Simulation summary

When Ca4Rh4SnSi2GeN4 (space group #6) is calculated with vdW-DF2 (remark: doubtful: it includes the strain energy of another functional's geometry), the formation energy is -0.78 eV per atom.